Computed values

Calculations on HgF (space group #139) with r2SCAN+D3(BJ) yield an energy of formation of -1.35 eV per atom. Experiment gives it a formation enthalpy of -485.3 kJ/mol for Hg2F2 (298.15 K).

Calculations on HfSnN₂ (space group #46) with PBE (remark: doubtful: it includes the strain energy of another functional's geometry) yield an energy of formation of -0.73 eV per atom.

With PBEsol, we obtain for GaLaO₃ (space group #221) an energy of formation of -2.76 eV per atom.

Calculations on SnAsBr (space group P3m1) with rVV10 yield an energy of formation of -0.32 eV per atom.

Calculations on Cd₅Ge₃H (space group #140) with PBE yield an energy of formation of 0.23 eV per atom.

Calculations on Sn₂InAg (space group #187) with r2SCAN+rVV10 (remark: doubtful: it includes the strain energy of another functional's geometry) yield an energy of formation of 0.10 eV per atom.

Calculations on Ti₂LuLaO₆ (space group #121) with PBEsol yield an energy of formation of -3.21 eV per atom.

Calculations on ReNbSSe₃ (space group #156) with r2SCAN+rVV10 (remark: doubtful: it includes the strain energy of another functional's geometry) yield an energy of formation of -0.62 eV per atom.

With PET-MAD-S 1.6+D3(BJ) (machine-learned potential), we obtain for ordered Ga₀.₇₅In₀.₂₅N (space group #156) an energy of formation of -0.53 eV per atom.

Calculations on Al2SeS (space group P-3m1) with LDA (remark: doubtful: it includes the strain energy of another functional's geometry) yield an energy of formation of -0.81 eV per atom.

With LDA, we obtain for ordered Rb₀.₅Na₀.₅PbCl₃ (space group #123) an energy of formation of -1.44 eV per atom.

With LDA, we obtain for ordered MgGa₀.₅Al₁.₅O₄ (space group #12) (remark: doubtful: it includes the strain energy of another functional's geometry) an energy of formation of -2.97 eV per atom.